Calculated properties

Within HSE06 on r²SCAN geometries, a Zn atom (bonded to 5 O; 3.11 Å from the defect) at interstitial H (charge -1; as H on metal; nearest metals In at 1.9 Å, In at 2.0 Å, Ga at 2.7 Å, Ga at 2.8 Å and Zn at 3.0 Å) in amorphous InGaZnO<sub>4</sub> cooled from the melt at 3 K/ps (remark: such values missed their lab check; a learned potential made the glass; usually not the lowest form at this charge; the sign means little, as η is near 1) is found to have a QCC C_Q for Zn-67 of 19.4 MHz.